Simulation summary

| compound | case | method | remark | result |
|---|---|---|---|---|
| Ta occupying Al sites at the (211) twin boundary of θ-CuAl₂ | Al substitutional site, 1.1 Å off the boundary plane, 1 solute/0.74 nm² | DFT-r2SCAN | not checked against measurements | segregation energy from a substitutional site in bulk CuAl2 (negative if bound) -0.65 eV |
| Mn substituting for Cu at the coincidence interface of Al-terminated θ-CuAl₂(001) with Ta-terminated WC-type TaN(0001) | one solute atom per 1.08 nm², with TaN strained 0.1% and -3.7% to fit a 3:15 surface-cell match at 15° rotation | RPBE | not checked against measurements; an idealized interface, with no sites tried inside the TaN | segregation energy from a substitutional site in bulk CuAl2 (negative if bound) (most stable site) -0.37 eV |